Calculated properties

Crystal & Space group & System & Method & Remark & Result \\
\hline
PbSnNb2S4 & P3m1 & - & r2SCAN & - & ρ 6.08 g/cm^3; energy above the convex hull of competing phases 102 meV atom⁻¹; cohesive energy E$_{c}$ 4.78 eV per atom; N(E$_{F}$) 0.48 per eV per atom \\
SbB3S6 & P-1 & gap: HSE06, wavelength: 589, thickness: 500 & HSE06 (with r2SCAN's spin-orbit coupling added) & - & theoretical band gap in the presence of spin-orbit coupling 3.19 eV; theoretical E$_{g}$^dir − E$_{g}$ (with SOC) 0.05 eV \\
Y$_{2}$CClF & P3m1 & - & r2SCAN+rVV10 & - & mean atomic volume 17.9 A^3/atom \\
Tm2Ti2O7 & Fd-3m & - & HSE06 & 4f moments left out & total magnetic moment per atom 0.00 μB/atom \\
Sr$_{3}$LaAsSe$_{3}$ & I-43m & - & HSE06 & - & theoretical min. direct gap 1.83 eV; theoretical band gap in the presence of spin-orbit coupling 1.73 eV \\
Ti2NbCd2N2 & R3m & - & r2SCAN & - & total magnetic moment per atom 0.00 μB/atom \\
BaHfGe3O9 & P321 & - & r2SCAN & - & total magnetic moment per atom 0.00 μB/atom \\
GaSiAsSe(11-20) surface & R3m & - & r2SCAN & - & E$_{surf}$ 0.94 J/m² \\